[DFT-LDA] FeGa3 (space group P42/mnm): calculated largest energy gap near the Fermi level = 0.438 eV, calculated HOMO-LUMO energy gap ΔE_HL = 0.438 eV